Within HSE, a Cd-for-Si substitution (CdSi) in ZrSiO₄ (#141) is found to have a distance from the Cd atom to its nearest neighbour, O (charge +2) of 2.02 Å, a displacement of the Cd atom from the lattice site (charge +2) of 1.70 Å, a distance from the Cd atom to its nearest neighbour, O (charge +1) of 1.98 Å, a displacement of the Cd atom from the lattice site (charge +1) of 1.39 Å, a distance from the Cd atom to its nearest neighbour, O (charge -2) of 2.00 Å and a displacement of the Cd atom from the lattice site (charge -2) of 0.02 Å.